Computed values

| Formula | Space group | Case | Method | Result |
|---|---|---|---|---|
| garnet-type Ga3Lu2La3O12 | - | - | r²SCAN | density 6.99 g/cm³; energy above competing phases -25 meV/atom; cohesive energy 6.37 eV/atom |
| Ga2Mg2S5 | P-3m1, #164 | (0001) facet | r²SCAN+rVV10 | ionization energy 5.8 eV |
| Bi2O5S | Aem2, #39 | - | r²SCAN | calculated band gap 3.2 eV |
| Co3Be2B | Cmcm | - | r²SCAN, harmonic | lowest optical phonon at Γ (negative if imaginary) by r2SCAN 89 cm⁻¹; highest phonon at Γ without the LO shift by r2SCAN 958 cm⁻¹; lowest phonon among the waves that double the cell (negative if imaginary) by r2SCAN 51 cm⁻¹; most imaginary phonon (negative, or 0 if there is none) by r2SCAN 0 cm⁻¹; top of the phonon spectrum by r2SCAN 965 cm⁻¹; mean phonon frequency by r2SCAN 370 cm⁻¹ |